post-reaction complex for the gas-phase ligand metathesis MoH(O)2Cl + SiH4 → MoH2(O)2 + SiH3Cl, 2S+1 = 1 / ωB97X-D3(BJ) / entropy at 298 K and 1 bar relative to the separated reactants -132.5 J/(mol K) / total Hirshfeld charge on the first reactant's atoms -0.09 e